Calculated properties

compound & symmetry & case & theory & remark & result \\
\hline
Ag$_2$HgI$_4$ & P-42m, No. 111 & electron self-trapping & r²SCAN+rVV10 & no self-trapped carrier was found & trapping energy E$_{trap}$ 0.00 eV \\
BaCaAu$_3$(131) surface & Cmcm, No. 63 & 2 Au termination above CaAu & r²SCAN & - & direction-averaged surface stress (tensile positive) 0.5 N/m \\